Simulation summary

HSE06 on r2SCAN geometries gives an O atom (bonded to 4 Zn; 3.73 Å from the defect) at an O vacancy holding one H (charge +1; as H on metal; the missing O was bonded to 2 Ga and 1 Zn; nearest metals Ga at 1.9 Å, Ga at 2.0 Å, Zn at 2.6 Å, Zn at 3.0 Å and Zn at 3.4 Å) in a-Ga-Zn-O (cation ratio Ga:Zn = 1:5) (remark: such values missed their lab check; a learned potential made the glass; the sign means little, as η is near 1) a ¹⁷O quadrupole coupling constant (C_Q) of 2.69 MHz.
HSE06 hybrid DFT gives La replacing Si near the interface of an amorphous La2O3 layer on amorphous SiO2 (a-SiO2 side, 0.6 Å from interface 1, site with 4 O nearest neighbors) (remark: one site in one model) a total spin magnetisation in charge state -1 of 0.00 μB, a shortest bond distance from the La atom, to a neighbouring O, charge state -1 of 2.191 angstrom and an intrinsic atomic orbital (IAO) partial charge of La in charge state -1 of 1.15 e.
ωB97M-V/SMD//B3LYP-D4 predicts that the aqueous-phase hydrolysis of the Ge-O linkage by water in the Ge(OH)3-OGe(OH)3 cluster representing GeO2 (associative pathway in pure water, 6 extra explicit H2O) (remark: this method missed its lab check) has an E_el(reactant complex) − E_el(separated reactants) of -78.8 kJ/mol, an electronic energy ΔE of the first TS (formation of the germanium-oxygen bond) with the isolated reactants as zero of -68.2 kJ/mol, a ΔE_el (separated reactants → INT1 adduct) of -70.1 kJ/mol, an electronic energy of the hydrogen-transfer transition state (TS2) referenced to the infinitely separated reactants of -42.9 kJ/mol, an INT2 (adduct) electronic energy relative to infinitely separated reactants of -42.0 kJ/mol and an electronic energy of the third saddle point (H transfer) relative to the separated-reactant limit of -38.4 kJ/mol.
DFT-LDA predicts that Pca2₁ HfO2 with 6.25% Sc on cation sites, compensated by vacancies on 1.56% of O sites ((111) thin film, in-plane biaxial strain -3%, one Hf30Sc2O63 quasirandom supercell, homogeneous ferroelectric switching along the polar/spacer layer-exchange path) (remark: the same calculation in r2SCAN+rVV10 missed its lab check; real films switch at far lower fields) has an E_c,int from the path's maximum slope, forward direction of 13.3 MV/cm and an intrinsic coercive field from max. dE/dP along the path, backward switching of 10.1 MV/cm.
harmonic transition-state theory on rev-vdW-DF2 predicts that the reaction CoCp2* → Co(Cp)* + (Cp)* on Co/Si-terminated CoSi(100) precovered with 20.5 Co per nm² (surface cell area 1.56 nm²) (remark: this method missed its lab check on clean surfaces' barriers; the path may rise further; only an estimate, as no saddle converged; may be too fast, as any rise to the separated fragments isn't counted) has a log10 of the reaction probability per incident gas molecule at 300 °C of 0.0.
r2SCAN ΔSCF predicts that a Hf atom (bonded to 7 O at 2.08 to 2.22 Å; 1.9 Å from the defect's centre; 5.1 Å into the monoclinic HfO2(010) from the electrode's outer plane) at an O vacancy (4.1 Å into the monoclinic HfO2(010) from the electrode's outer plane) in a stack of m-HfO2(010) between Pt(111) electrodes (remark: atoms' shifts narrowly missed their lab check; one small model of the interface; atoms move off their sites; the defect has rebonded away from its first site; the oxide's binding energies are probably too high) has a ΔE_B(Hf 4f) relative to HfF4 vapor (solid referred to the Fermi level, vapor to the vacuum level) of -8.51 eV.
PBEsol ΔSCF on HSE06 geometries predicts that a C atom (bonded to 2 H at 1.08 to 1.10 Å and 2 Si at 1.94 to 1.98 Å; bonded to the added H; 0.7 Å into the amorphous SiO2 from the interface at the Si face (0001) of 4H-SiC) at interstitial H (charge 0; spin moment 1 μB; 1.1 Å into the amorphous SiO2 from the interface at the Si face (0001) of 4H-SiC) in a stack of 4H-SiC with a nitrided SiO2 dielectric on its polar faces (remark: atoms' shifts narrowly missed their lab check; one small model of the interface; the mean of any spin-split line; includes this model's interface dipole) has a ΔE_B(C 1s) relative to the mean E_B inside the 4H-SiC without the defect of 0.03 eV.
HSE06 hybrid DFT predicts that C on Si's site near the interface of pseudomorphic Si0.75Ge0.25 on Si(001) (2.0 Å into the Si from interface 1, at a site bonded to 4 Si, Fermi level at the VBM of Si0.75Ge0.25, against graphite and Si) (remark: one site in one model; not checked against measurements) has a formation energy, charge state 0 of 1.55 eV.
r2SCAN meta-GGA gives an O atom (bonded to 3 In; 2.86 Å from the defect) at interstitial H (charge -1; as a hydroxyl; nearest metals In at 2.6 Å, In at 2.7 Å, In at 2.8 Å, In at 2.8 Å and In at 2.9 Å) in am-In2O3 (remark: not checked against measurements; a learned potential made the glass; metals trap two of the electrons, and in HSE06 such forms are almost never as stable as charge +1; includes a lasting rearrangement of the glass; without the cell's charged background, about 0.2 eV higher per unit of positive charge; with the core hole its sign may differ) an initial-state ΔBE(O 1s) vs. the O mean in the defect-free film of -0.37 eV and a defect-induced initial-state shift in the O 1s binding energy of the same atom of -0.02 eV.
rev-vdW-DF2 gives solid Fe(C6H4N)(C5H5) (C6H4N has SMILES [N-]=C=C1C=CC=C1) (crystal type: molecular, space group: P212121, formula units per primitive cell: 4) (remark: this method missed its lab check on differences between like compounds; melting and decomposition are ignored; this method overstates metal-organics' vapor pressures, on average over tenfold; this functional's sublimation energies depend on the pseudopotentials) a log₁₀[p_vap(25 °C)/Pa] of -1.3, a log₁₀[p_vap(50 °C)/Pa] of 0.0, a log₁₀[p_vap(100 °C)/Pa] of 2.1, a log₁₀[p_vap(150 °C)/Pa] of 3.6 and a T_sub(P_vap = 1 Torr) of 375 K.
PBEsol on r2SCAN geometries predicts that Mo_Au in cubic purple gold [Fm-3m] (chemical potentials bounded by the elemental phases or spontaneous vacancy formation, competing compounds not considered) (remark: not checked against measurements) has a heat of solution of bulk molybdenum at the Au-rich limit of 3.20 eV and a heat of solution of bulk molybdenum at the Al-rich limit of 1.84 eV.
B3LYP-D4/C-PCM with no outer waters predicts that aqueous [Mg(C2H5O7P2)(H2O)4]⁻ (octahedral, singlet, ligand bound by 2 phosphoryl O, protonated at alcohol O and phosphoryl O; ligand, in any protonation state: 1-hydroxyethane-1,1-diphosphonate) has an O–H bond length for the most positively charged H of 0.970 angstrom, a zero-point energy of 512.4 kJ/mol and a Mg coordination number of 6.
RPBE//rev-vdW-DF2 gives the reaction Hf(cyclo[CCHCHCHCH])Cl* → Hf(cyclo[CCHCHCHCH])* + Cl* on Hf/N-terminated HfN(100) an activation energy from the adsorbed reactant of 1.18 eV.
HSE06 on r2SCAN geometries predicts that an O atom (bonded to 2 Ga and 1 Zn; 3.20 Å from the defect) (the higher in coupling of 2 such) at an O vacancy (charge 0; the missing O was bonded to 2 Ga and 1 Zn; nearest metals Zn at 1.6 Å, Ga at 1.7 Å, Ga at 1.7 Å, Ga at 3.2 Å and Ga at 3.7 Å) in a-Ga-Zn-O (cation ratio Ga:Zn = 5:1) (remark: such values missed their lab check; a learned potential made the glass) has a ¹⁷O quadrupole coupling constant (C_Q) of 5.21 MHz.
r2SCAN + T-matrix and Boltzmann transport predicts that C_i in indium(III) phosphide (charge q = 0, 2S = 2) (remark: this method missed its lab check; leaves out scattering by the defect's spin or reorientation; rough, as an atom is too loosely held to be harmonic) has a κ_L at 300 K with 1 × 10¹⁷ defects/cm³ of 63.4 W/(m·K), a lattice component of the thermal conductivity at 300 K with 1 × 10¹⁸ defects per cm³ of 58.3 W/(m·K), a κ_lat(300 K) at a defect concentration of 1×10¹⁹ cm⁻³ of 42.5 W/(m·K), a lattice contribution to the thermal conductivity at 300 K with 1 × 10²⁰ defects per cm³ of 22.9 W/(m·K) and a κ_L at 300 K with 1 × 10²¹ defects/cm³ of 10.5 W/(m·K).
rev-vdW-DF2 predicts that SiH2I2 on Si-terminated NiSi2(111) with 7.8 Cl atoms per nm² preadsorbed (surface cell area 1.15 nm²) (remark: this method missed its lab check on clean surfaces) has an adsorbate binding energy (negative = attractive) of -0.33 eV and a weakening of adsorption relative to the clean surface (positive if weaker) of 0.22 eV.
rev-vdW-DF2 gives AlH(iPr-amd) adsorbed on Al/Cu-terminated η2-CuAl(001) (axes b < c < a) (iPr-amd: N,N'-diisopropylacetamidinate) a shortest Al–Cu bond length between adsorbate and surface of 2.37 angstrom, a shortest bond from adsorbate Al to surface Al of 2.89 angstrom, a shortest C–Al bond length between adsorbate and surface of 2.10 angstrom, a shortest N–Al bond length between adsorbate and surface of 2.01 angstrom, an Al–C bond length in the adsorbate of 2.51 angstrom and a largest C-C bond length inside the adsorbate of 1.53 angstrom.
LAK on r2SCAN geometries gives InAlP2 (P-4m2) with C on 3.12% of the P sites (6.8×10²⁰ cm⁻³) (ordered alloy, periodic array of neutral dopants, at the undoped r2SCAN lattice, no spin-orbit coupling) (remark: not checked against measurements) a Γ→Z conduction valley energy at fraction 0.21 relative to the conduction band edge (undoped host) of 0.137 eV, a change in the conduction valley energy at 0.21 of the Γ→Z path relative to the band edge due to doping of -0.021 eV, an energy of the conduction valley at R relative to the band edge in the undoped host of 0.323 eV and a change on doping of the conduction-band valley energy at R relative to E_C of -0.051 eV.
RPBE ΔSCF on r2SCAN+rVV10 geometries predicts that a Mo atom (bonded to O and 4 Cl, and to Rh of the surface) of intact adsorbed MoOCl4 on bare Rh(111) surface (at a coverage of 1.01/nm²) (remark: not checked against measurements; at best metastable, as a reacted form is lower; less sure for a transition metal in a compound) has a ΔBE(Mo 3d5/2) vs. Mo bonded to O and 4 Cl in MoOCl4(g) (adsorbate-free surface work function added) of -5.55 eV.
r2SCAN+rVV10 predicts that the ligand transfer F* + Si(CH3)3(NMe2) → NMe2* + SiF(CH3)3, which hands NMe2 to the added Al atom (originally bonded to 5 F) on α-AlF3(01-12) with one added AlF3 unit (1.92 nm² cell) has a ZPVE correction to the activation barrier from the adsorbed state of -0.03 eV, a difference in zero-point vibrational energy between the transition state and the separated reactants of -0.04 eV and a zero-point energy contribution to the adsorption energy prior to reaction of -0.02 eV.
rev-vdW-DF2 gives an ordered monolayer of the phosphonic acid C11H25O4P (R-PO(OH)2 → RPO3H* + ½ H2, R = 11-hydroxyundecyl) on clean tantalum (110) surface (molecules packed at 5.21 per nm², 2 to a cell) (remark: this kind of calculation missed its lab check) a monolayer thickness (top atom of the uncoated surface to top atom of the molecules, excluding H) of 17.3 angstrom.
r2SCAN+rVV10 gives a freestanding (010)-oriented film of θ-phase Al2O3 (C2/m, 12 cation layers thick) (orientation given in the axes of a 11.8 × 2.9 × 5.6 Å cell, both faces clean) (remark: not checked against measurements; the k-mesh can miss a band edge) an ionisation energy (mean of both faces) of 7.29 eV, an electron affinity χ (two-surface average) of 3.54 eV and a calculated band-gap energy (counting any surface states) of 3.75 eV.
HSE06 hybrid DFT gives Ta on Hf's site next to interstitial H in HfO2 [Pca21] (charge -3, spin 1/2, about C1 symmetry, nucleus: O with 3 Hf at 2.10 to 2.24 Å and 1 Ta at 2.33 Å, 2.33 Å from the atom with the most spin) (remark: the electron may be partly the host's own) a smallest-magnitude principal value of the ¹⁷O hyperfine tensor of -5.85 MHz, a principal component of A(¹⁷O) with the second-largest magnitude of -6.64 MHz, a largest-magnitude principal value of the ¹⁷O hyperfine tensor of -16.0 MHz and a core-polarisation term of the isotropic ¹⁷O HFCC of 1.60 MHz.
r2SCAN+rVV10//rev-vdW-DF2 gives AlH2(acac) adsorbed on the Pt(111) surface (acac: acetylacetonate) (remark: the same calculation in rev-vdW-DF2 missed its lab check) an adsorbate binding energy (negative = attractive) of -0.62 eV and a formation energy (reference phases: Al(s), CH4(g), H2O(g), H2(g)) of 4.31 eV.
r2SCAN meta-GGA predicts that an O atom (bonded to 1 In and 2 Ga; 2.87 Å from the defect) at an O vacancy (charge +2; the missing O was bonded to 1 In and 2 Ga; nearest metals Ga at 2.1 Å, In at 2.3 Å, Ga at 3.1 Å, Ga at 3.5 Å and In at 3.6 Å) in a-In-Ga-O (cation ratio In:Ga = 1:5) (remark: not checked against measurements; a learned potential made the glass; without the cell's charged background, about 0.2 eV higher per unit of positive charge; with the core hole its sign may differ) has an initial-state ΔBE(O 1s) vs. the O mean in the defect-free film of 0.03 eV and a defect-induced initial-state shift in the O 1s binding energy of the same atom of 0.37 eV.
DD-r2SCAN predicts that H_i-Al_Ge in germanium (ground-state structure at each charge state q) has a P_min (q = 0), lowest principal value of the elastic dipole tensor P_ij (P > 0 for expansion) of 4.9 eV, a second-largest principal component of the elastic dipole tensor for charge state 0 (positive if the defect expands the lattice) of 5.0 eV and a largest principal value of the elastic dipole tensor in charge state 0 (positive for lattice expansion) of 6.9 eV.
r2SCAN+rVV10 predicts that AlN with dual cation substitution by Zn (16.7%) and Si (16.7%) in the layered-hexagonal (h-BN-type) phase, layers held planar (+2% biaxial strain relative to the wurtzite phase's (0001) plane, one Al32Zn8Si8N48 SQS cell) has a volume per cation of 19.10 Å³, a unit-cell c/a ratio of 1.398 and a half the trace of the in-plane stress tensor (tensile positive) of -17.1 GPa.
r2SCAN meta-GGA gives an O atom (bonded to 2 In and 2 Zn; 2.85 Å from the defect) at an O vacancy with one H 4.6 Å away (charge -1; as H on metal; the missing O was bonded to 3 In and 1 Zn; the metals nearest to the vacant site are In at 1.7 Å, In at 2.3 Å, In at 2.5 Å, In at 2.5 Å and Zn at 3.5 Å) in amorphous In-Zn oxide (In:Zn = 1:1) (remark: such values missed their lab check; a learned potential made the glass; it may ionize in a larger cell; metals trap two of the electrons, and in HSE06 such forms are almost never as stable as charge +1) a ¹⁷O quadrupole coupling constant (C_Q) of -1.43 MHz and an electric-field-gradient (EFG) asymmetry η of 0.85.
LAK on r2SCAN geometries predicts that an O atom (bonded to 1 In and 3 Zn; 2.99 Å from the defect) at an O vacancy holding one H (charge -1; as H on metal; the missing O was bonded to 1 In and 3 Zn; nearest metals Zn at 1.7 Å, Zn at 1.9 Å, In at 2.1 Å, Zn at 2.6 Å and Zn at 2.9 Å) in a-In-Zn-O (cation ratio In:Zn = 1:5) (remark: such values missed their lab check; a learned potential made the glass; it may ionize in a larger cell; metals trap two of the electrons, and in HSE06 such forms are almost never as stable as charge +1) has a ¹⁷O quadrupole coupling constant (C_Q) of 2.49 MHz.
DFT (PBEsol) gives B diffusion along the Σ5 (001) twist grain boundary in fcc Ir (remark: the same calculation in r2SCAN missed its lab check) an energy change on segregation from the lowest-energy site in bulk Ir (negative if energetically favourable) of -1.49 eV.
r2SCAN+rVV10//rev-vdW-DF2 gives H2O* → OH* + H* on Ru(0001) with 1.3 2,3-dimethylbutadiene molecules per nm² preadsorbed (1.59 nm² cell, dmbd: 2,3-dimethylbutadiene) (remark: the same calculation in rev-vdW-DF2 missed its lab check on clean surfaces' barriers) an activation energy from the adsorbed reactant of 0.74 eV and an E_TS − E(separately adsorbed products) of 1.24 eV.
DFT (PBEsol) gives the 8-formula-unit perovskite SrHfO3 cell containing 2 In in place of Hf and 1 vacant O site (configuration: lowest-energy found, stress: none, space group: Pm, axes: pseudocubic (a ≤ b ≤ c)) (remark: not checked against measurements) an a of 4.075 angstrom, a b-axis lattice constant of 4.079 angstrom, a unit cell parameter c of 4.087 angstrom, a V_cell/Z of 67.93 Å³, an average cation–anion–cation bond angle between linked octahedra of 155.4 ° and a largest absolute difference between a cell angle and 90° of 0.5 °.